Simulation summary

Q: What does DFT (r2SCAN) give for the (11-20) surface of Pd4Cu3Al2 in P-3m1, trigonal?
A: The work function φ is 4.7 eV.

Q: What does DFT (r2SCAN) give for RbCu2TaTe4 in Ama2, orthorhombic?
A: The maximum directional lattice thermal conductivity at room temperature from the Boltzmann transport equation with r2SCAN is 0.48 W m⁻¹ K⁻¹.

Q: What does a thermal average over PBEsol's bands (fitted to HSE06's, with spin-orbit coupling) give for RhSbSe in P213, cubic?
A: The hole conductivity effective mass (HSE06 bands) is 0.348 m₀.

Q: What does r2SCAN, from the optical spectrum give for ScTiRu2 in Fm-3m, cubic?
A: The plasma frequency of the conduction electrons is 6.22 eV.